Calculated properties

An O atom (bonded to 1 In and 2 Ga; 1.72 Å from the defect) at an O vacancy (charge +2; the missing O was bonded to 2 In and 2 Ga; nearest metals Ga at 1.7 Å, Ga at 2.2 Å, In at 2.5 Å, In at 2.9 Å and Ga at 3.1 Å) in amorphous In-Ga oxide (In:Ga = 1:5) was studied in HSE06 on r2SCAN geometries (remark: such values missed their lab check; a learned potential made the glass; includes a lasting rearrangement of the glass), where its ¹⁷O quadrupole coupling constant (C_Q) equals 4.72 MHz.

AlP (F-43m) at a substitutional Se doping level of 7.6×10²⁰ cm⁻³ (P-site dopant fraction x = 3.12%) (neutral dopants arranged periodically, fixed undoped r2SCAN cell, without spin-orbit interaction) was studied in HSE06 on r2SCAN geometries (remark: not checked against measurements), where its Fermi energy measured from the bottom of the conduction band for rigid filling of the undoped host bands with as many electrons equals 0.363 eV and its Fermi-level DOS of the undoped crystal in the rigid-band approximation (RBA) at the same electron density n equals 3.6e+21 per eV per cm³.